Computed values

r²SCAN+D3(BJ) gives GeRhTe3 [R-3] a volume of 26.7 Å³/atom.
r2SCAN gives a sheet of Hf2PtS3Se3 a calculated widest gap near the Fermi level of 1.200 eV and a calculated gap between filled and empty levels of 1.200 eV.
TASK predicts that a neutral C interstitial in zirconium titanium nitride Zr2TiN [Immm] (36 atoms/cell) has a density of states within about 0.4 eV of the Fermi level of 0.548 states/eV per atom.
PBEsol gives Fe at the Ir position in strontium iridium cobalt silicide Sr2IrCoSi2 [P-4m2] (1 of 4 replaced) a substitution energy of 1.04 eV.